## ordered Hf0.5Zr0.5O2 (P-4m2), +3.6% equibiaxial strain in (001), other strain components zero
MACE-MPA-0+D3(BJ) (machine-learned potential) results
strain energy per atom: 50.04 meV atom⁻¹
average in-plane stress (tensile positive): 18.37 GPa

## Ba2TiSnO6 (P4/mmm), biaxial ε∥ = +0.8%, (001) plane
SCAN results
strain energy per atom: 1.709 meV atom⁻¹
average in-plane stress (tensile positive): 2.666 GPa

## Pb3ZrTi2O9 (Pmm2), +1% biaxial strain in the (001) plane
PBE results
strain energy per atom: 0.948 meV atom⁻¹
average in-plane stress (tensile positive): 0.841 GPa

## Zr2Nb3C2N3 (Cm), uniaxial strain ε = +1.5% along [100]
r²SCAN results
remark: doubtful: it includes the strain energy of another functional's geometry
strain energy per atom: 0.340 meV atom⁻¹

## Mo4IrPt2Ag (Pmm2), biaxial ε∥ = +0.75%, (001) plane
MACE-MPA-0 (machine-learned potential) results
strain energy per atom: 2.732 meV atom⁻¹
average in-plane stress (tensile positive): 3.714 GPa

## Sn2GeC (I212121), biaxial ε∥ = +3.6%, (001) plane
PET-OMAD-S (machine-learned potential) results
strain energy per atom: 14.16 meV atom⁻¹
average in-plane stress (tensile positive): 2.756 GPa

## MoReTe4 (C2/m), uniaxial strain ε = +2.4% along [010]
rev-vdW-DF2 results
remark: doubtful
strain energy per atom: 3.044 meV atom⁻¹

## Na2MoO4 (Fd-3m), biaxial ε∥ = -1%, (001) plane
r²SCAN results
strain energy per atom: 1.094 meV atom⁻¹
average in-plane stress (tensile positive): -1.344 GPa

## GaAlB3N5 (R3m), biaxial ε∥ = +0.75%, (11-20) plane
PET-OMat-S (machine-learned potential) results
strain energy per atom: 1.479 meV atom⁻¹
average in-plane stress (tensile positive): 4.134 GPa

## ordered Ge0.75Si0.25 (C2/m), -3% equibiaxial strain in (001), other strain components zero
Tersoff (force field) results
strain energy per atom: 26.38 meV atom⁻¹
average in-plane stress (tensile positive): -6.843 GPa

## ScIn2GaO6 (R3), biaxial ε∥ = +2.4%, (0001) plane
PBE results
strain energy per atom: 13.17 meV atom⁻¹
average in-plane stress (tensile positive): 7.521 GPa

## AlB2N2P (Cm), -1.5% uniaxial strain along [001], other dimensions held
PBE+D3(BJ) results
strain energy per atom: 1.540 meV atom⁻¹
stress along the uniaxial loading direction (positive for tension): -2.475 GPa